formula; case; theory; remark; result
(101) surface of α-cristobalite SiO2 with 4.9 Q³ silanols/nm²; band of the O-H stretch of OH bonded to Hf and Si (one mode per cell) at the reacting site before the step Hf-O-H* + SiH(NMe2)3 → Hf-O-SiH(NMe2)2* + HNMe2 (earlier: HfCl4 binds at O-H and loses Cl as HCl, then H2O replaces the grafted group's Cl with OH, releasing HCl (three times)), lateral cell size 1.6 nm²; DFT (PBEsol); "not checked against measurements; rough, from few k-points"; I_IR per cell (in-plane, x + y) 170 km/mol
OH/H-terminated Ge(100)-(2×1) (one of each per dimer, all OH on the same side of the dimer row); band of the Ge-O stretch of OH bonded to Ge (4 modes per cell) at the reacting site before the step O-H* + HfCl4 → O-HfCl3* + HCl, lateral cell size 1.3 nm²; DFT (PBEsol); "not checked against measurements; rough, from few k-points"; I_IR per cell (in-plane, x + y) 110 km/mol
β-Si3N4(0001) covered with NH2 (6.0 nm⁻²) and NH (6.0 nm⁻²); band of the antisymmetric N-H stretch of weakly hydrogen-bonded NH2 bonded to Si (one mode per cell) at the reacting site before the step N-H* + SiCl4 → N-SiCl3* + HCl, lateral cell size 1.5 nm²; DFT (PBEsol); not checked against measurements; IR band intensity per simulation cell (electric field along the surface normal) 7.7 km/mol
Si(110), with one H on each top Si atom; band of the antisymmetric deformation of CH3 bonded to Si (6 modes per cell) at the reacting site after the step Si-H* + SiMe3(NMe2) → Si-SiMe3* + HNMe2, 1.3 nm² cell; r2SCAN+rVV10; "not checked against measurements; the product may have lower forms"; IR band intensity per simulation cell (electric field along the surface normal) 4.0 km/mol